First-principles data

crystal, space group, system, theory, remark, semilocal ionisation energy [eV], semilocal electron affinity [eV]
BeF5In, "Pnma, orthorhombic", "(011) face, against: InP", r²SCAN+rVV10, -, 9.60, 3.47
CuAu-ordered AlCuS2, -, "(001) face, against: water", r²SCAN+rVV10, -, 4.84, 2.79
GeO3Pb, "R-3, rhombohedral", (0001) face, r²SCAN+rVV10, -, 4.90, 1.72
Bi2MgTiO6, I4mm, (112) surface, r²SCAN+rVV10, -, 5.90, 4.00
Er8H8Li2S9, "R-3m, rhombohedral", (0001) face, r²SCAN, 4f levels left out, 3.08, 0.89
SeTe3Zn4, "P-43m, cubic", (110) face, r²SCAN+rVV10, -, 5.47, 3.90
BiCr2LiO8, "C2, monoclinic", (001) face, r²SCAN+rVV10, -, 7.20, 5.05
MoO4Zn, "P2/c, monoclinic", (010) face, r²SCAN+rVV10, -, 7.28, 4.78
TlBiO2, C2/c, (010) surface, r²SCAN+rVV10, -, 4.55, 3.19
Ga2SnS5, Imm2, (010) surface, r²SCAN+rVV10, -, 5.75, 3.98
TlZnGaS4, I-4, (100) surface, r²SCAN+rVV10, -, 6.82, 5.33
BeGa2Se4, "P-42m, tetragonal", (001) face, r²SCAN+rVV10, -, 6.49, 4.64
Cl4O2Tl2Zn, "C2/m, monoclinic", (001) face, r²SCAN+rVV10, -, 7.71, 6.01
Mo2O8Zr, "P-3m1, trigonal", (0001) face, r²SCAN+rVV10, -, 9.15, 5.54
Mo2O11V2, "P-1, triclinic", (1-10) face, r²SCAN+rVV10, -, 8.16, 6.53
BiCl6LiMg, "P312, trigonal", "(0001) face, against: GaAs", r²SCAN+rVV10, -, 7.89, 3.84
B2 BrTl, -, (111) face, r²SCAN+rVV10, -, 5.64, 3.47
Cd2Ga2S5, "C2, monoclinic", (101) face, r²SCAN+rVV10, -, 6.68, 4.33
GeMg2Se4, "I-4, tetragonal", (001) face, r²SCAN+rVV10, -, 6.90, 4.70
ThOSe, P4/nmm, (100) surface, r²SCAN+rVV10, -, 4.38, 3.21
Al2AsS2Tl, "P-4m2, tetragonal", (100) face, r²SCAN+rVV10, -, 5.27, 3.79
Cl2Mo2O5, "P-1, triclinic", (001) face, r²SCAN+rVV10, -, 8.54, 6.66
AsBeNTh, "R-3m, rhombohedral", (0001) face, r²SCAN+rVV10, -, 5.39, 4.24
CuS2Sc, "P3m1, trigonal", (01-12) face, r²SCAN+rVV10, -, 5.05, 4.00